| formula | system | functional | remark | result |
|---|---|---|---|---|
| Mo-terminated A15 Mo3Al(001) / 7 atomic planes of Ta-terminated rock-salt TaN(111) / Mo-terminated A15 Mo3Al(001) junction | bottom-to-top order, 5:15:5 commensurate interface supercell (surface cells per layer), max. strain 2.1%, layer-to-layer twist of close-packed rows 13°, then 13° | r2SCAN | this method missed its lab check; an idealized interface; it has moments that may be an artifact; a lower structure may exist | work of adhesion (between the TaN and the upper Mo3Al) 4.24 J/m² |
| CsCl-type NiAl(110) / C11b MoSi2(110) junction | bottom-up sequence, lattice matching 8:5 (surface cells), largest strain 1.7%, in-plane rotation of close-packed rows 24° per successive crystal | RPBE | the same calculation in r2SCAN missed its lab check; an idealized interface | work of adhesion (between the lower NiAl and the upper MoSi2) 2.51 J/m² |
| bcc Mo(110) / one sheet of graphene / hcp Ru(0001) junction | listed bottom to top, matched 17:24:18 in surface cells, largest strain 2.6%, twist angles 5° then 29° between close-packed rows of neighbouring layers, using the sheet's zigzag rows | r2SCAN+rVV10 | the same calculation in r2SCAN missed its lab check; an idealized interface; a layer is distorted or partly rebuilt | work of adhesion (between the lower Mo and the graphene) 1.47 J/m²; work of adhesion (between the graphene and the upper Ru) 1.28 J/m² |
| hcp Ru(0001)/CsCl-type RuAl(110) interface | layers bottom-up, 15:8 surface cells, max. strain 2%, close-packed directions parallel | RPBE | the same calculation in r2SCAN missed its lab check; an idealized interface | work of adhesion (between the lower Ru and the upper RuAl) 3.95 J/m² |